Simulation summary

With PBE+D4, we obtain for BrHg2P (R3m, No. 160) a lowest optical-branch frequency at the BZ center (negative for an imaginary mode) of 15.54 1/cm.

Calculations on AuInSe2 (R3m, No. 160) with PET-OMAD-S (machine-learned potential) yield a lowest optical-branch frequency at the BZ center (negative for an imaginary mode) of 35.00 1/cm.

Calculations on CWZr (P3m1, No. 156) with SevenNet-l3i5 (machine-learned potential) yield a lowest optical-branch frequency at the BZ center (negative for an imaginary mode) of 135.8 1/cm.

Calculations on BiNaSSe (Pmn21, No. 31) with SevenNet-0 (machine-learned potential) yield a lowest optical-branch frequency at the BZ center (negative for an imaginary mode) of 30.33 1/cm.